formula  space group  method  net magnetic moment μ [μ_B/atom]
potassium tetrachlorochromate(II)  C2/m, monoclinic  r2SCAN+rVV10  0.00